Calculated properties

gas-phase dissociative ionization e⁻ + Ta(OEt)2 → Ta(OEt)⁺ + OEt + 2 e⁻ | CCSD(T)//ωB97X-D3(BJ) (remark: not checked against measurements; a ground state's spin is unsure; a structure keeps a stray imaginary mode) | thermochemical threshold energy at 0 K: 12.01 eV
the gas-phase ion-pair formation e⁻ + YPhCl2 → YCl2⁺ + Ph⁻ + e⁻ | B2GP-PLYP-D3(BJ)//ωB97X-D3(BJ) (remark: not checked against measurements) | thermochemical threshold energy at 0 K: 9.03 eV
gas-phase ion-pair formation e⁻ + SnH3(hmds) → SnH3⁻ + hmds⁺ (rearranged) + e⁻, hmds: bis(trimethylsilyl)amido | B2GP-PLYP-D3(BJ)//ωB97X-D3(BJ) (remark: not checked against measurements) | thermochemical threshold energy at 0 K: 7.28 eV
electron-induced ion-pair dissociation of gaseous Cr(CO)₄(OH₂) into CO⁺ and Cr(CO)₃(OH₂)⁻ | ωB97M-V//ωB97X-D3(BJ) (remark: not checked against measurements; a ground state's spin is unsure) | thermochemical threshold energy at 0 K: 15.04 eV
gas-phase dissociative electron attachment e⁻ + Ti(NMe2)3(SMe) → Ti(NMe2)3⁻ + SMe | r²SCAN-D4//ωB97X-D3(BJ) (remark: not checked against measurements; a ground state's spin is unsure) | thermochemical threshold energy at 0 K: 3.45 eV
the gas-phase dissociative electron attachment e⁻ + Zn(Me-amd) → Zn + Me-amd⁻, Me-amd: N,N'-dimethylacetamidinato | CCSD(T)//ωB97X-D3(BJ) (remark: not checked against measurements) | thermochemical threshold energy at 0 K: -0.35 eV
gas-phase DEA reaction ZrCl₃(OAc) + e⁻ → ZrCl₂(OAc) + Cl⁻ | CCSD(T)//ωB97X-D3(BJ) (remark: not checked against measurements) | thermochemical threshold energy at 0 K: 1.22 eV
gas-phase dissociative ionization e⁻ + GeMe3(OMe) → GeMe2(OMe)⁺ + CH3 + 2 e⁻ | CCSD(T)//ωB97X-D3(BJ) (remark: not checked against measurements) | thermochemical threshold energy at 0 K: 9.78 eV
the gas-phase dissociative ionization e⁻ + Hf(SiH3)(NMe2)3 → Hf(SiH3)(NMe2)2⁺ + NMe2 + 2 e⁻ | ωB97M-V//ωB97X-D3(BJ) (remark: not checked against measurements) | thermochemical threshold energy at 0 K: 10.13 eV
the gas-phase dissociative ionization e⁻ + PdH(hfac) → Pd(hfac) + H⁺ + 2 e⁻, hfac: hexafluoroacetylacetonato | r²SCAN-D4//ωB97X-D3(BJ) (remark: not checked against measurements) | thermochemical threshold energy at 0 K: 15.89 eV
pyridine⁺/WCl₅⁻ ion-pair formation from gas-phase WCl₅(py) by electron impact, e⁻ + WCl₅(py) → WCl₅⁻ + pyridine⁺ + e⁻, py: pyridine | ωB97M-V//ωB97X-D3(BJ) (remark: not checked against measurements) | thermochemical threshold energy at 0 K: 6.86 eV
the gas-phase dissociative ionization e⁻ + Zr(allyl)Cl3 → Zr(allyl)Cl2 + Cl⁺ + 2 e⁻ | CCSD(T)//ωB97X-D3(BJ) (remark: not checked against measurements) | thermochemical threshold energy at 0 K: 17.32 eV
gas-phase ion-pair formation e⁻ + ScCl2(OtBu) → ScCl(OtBu)⁺ + Cl⁻ + e⁻ | ωB97M-V//ωB97X-D3(BJ) (remark: not checked against measurements) | thermochemical threshold energy at 0 K: 7.85 eV
the gas-phase dissociative ionization e⁻ + Zr(vinyl)4 → Zr(vinyl)3 + C2H3⁺ + 2 e⁻ | CCSD(T)//ωB97X-D3(BJ) (remark: not checked against measurements) | thermochemical threshold energy at 0 K: 11.89 eV
gas-phase dissociative ionization e⁻ + SiCpMe3 → SiMe3⁺ + Cp + 2 e⁻ | CCSD(T)//ωB97X-D3(BJ) (remark: not checked against measurements) | thermochemical threshold energy at 0 K: 9.56 eV
gas-phase dissociative ionization e⁻ + AlMe2(acac) → AlMe2⁺ + acac + 2 e⁻, acac: acetylacetonato | CCSD(T)//ωB97X-D3(BJ) (remark: not checked against measurements) | thermochemical threshold energy at 0 K: 12.12 eV
gas-phase dissociative ionization e⁻ + BCl(NMe2)2 → BCl(NMe2) + NMe2⁺ (rearranged) + 2 e⁻ | CCSD(T)//ωB97X-D3(BJ) (remark: not checked against measurements) | thermochemical threshold energy at 0 K: 10.52 eV
gas-phase ion-pair formation e⁻ + CoF(iPr-amd) → CoF⁻ + iPr-amd⁺ (rearranged) + e⁻, iPr-amd: N,N'-diisopropylacetamidinato | ωB97M-V//ωB97X-D3(BJ) (remark: not checked against measurements) | thermochemical threshold energy at 0 K: 8.13 eV
gas-phase dissociative electron attachment e⁻ + Se(OH)(OtBu) → Se(OtBu)⁻ + OH | B2GP-PLYP-D3(BJ)//ωB97X-D3(BJ) (remark: not checked against measurements) | thermochemical threshold energy at 0 K: 1.06 eV
the gas-phase dissociative electron attachment e⁻ + Ti(SiMe3)(OMe)3 → Ti(SiMe3)(OMe)2⁻ + OCH3 | r²SCAN-D4//ωB97X-D3(BJ) (remark: not checked against measurements) | thermochemical threshold energy at 0 K: 3.84 eV
gas-phase dissociative electron attachment e⁻ + BCl2(hfac) → BCl2⁻ + hfac, hfac: hexafluoroacetylacetonato | B2GP-PLYP-D3(BJ)//ωB97X-D3(BJ) (remark: not checked against measurements) | thermochemical threshold energy at 0 K: 4.36 eV
the gas-phase dissociative electron attachment e⁻ + GaCl2(hmds) → GaCl2 + hmds⁻, hmds: bis(trimethylsilyl)amido | PBE0-D3(BJ)//ωB97X-D3(BJ) (remark: not checked against measurements) | thermochemical threshold energy at 0 K: 1.38 eV
gas-phase dissociative ionization e⁻ + CoCp(CO)(py) → Co(CO)(py) + Cp⁺ + 2 e⁻, py: pyridine | ωB97M-V//ωB97X-D3(BJ) (remark: not checked against measurements; a ground state's spin is unsure) | thermochemical threshold energy at 0 K: 11.22 eV
gas-phase dissociative ionization e⁻ + MnCp(CO)(SMe2) → MnCp(SMe2) + CO⁺ + 2 e⁻ | ωB97M-V//ωB97X-D3(BJ) (remark: not checked against measurements) | thermochemical threshold energy at 0 K: 15.21 eV